First-principles data

[r2SCAN+rVV10] hydroxylated m-ZrO₂(1̄11) with 4.5 bridging OH groups per nm², reaction (O)2Zr(C5H5)(NMe2)* + H2O → (O)2Zr(C5H5)(OH)* + HNMe2 (co-reactant's ligand exchange; following O-H* + ZrCp(NMe2)3 → O-Zr(C5H5)(NMe2)2* + HNMe2 and then O-H* + O-Zr(C5H5)(NMe2)2* → (O)2Zr(C5H5)(NMe2)* + HNMe2; the grafted Zr is bonded to three O of the surface), 1.33 nm² cell (remark: not checked against measurements): E_ads of the unreacted molecule (negative = bound) = -1.17 eV, reaction energy from separated reactants to separated products = -0.38 eV, reaction energy at the most stable site found, from separated reactants to separated products = -0.66 eV, energy of the adsorbed products relative to the separated reactants, before desorption = -1.71 eV, E_des of the gaseous product = 1.33 eV